crystal	symmetry	system	functional	result
BaBiCaGe	Pmmm, #47	in the unit cell of BaCaSnBi	r²SCAN	average nearest-neighbour interatomic distance 3.571 Å; ⟨d⟩ from the Ge site to its 12 NNs 3.646 Å
Nb3Ni	Pm-3n	on the lattice of Nb3Pt	r²SCAN	average nearest-neighbour interatomic distance 2.661 Å; ⟨d⟩ from the Ni site to its 12 NNs 2.889 Å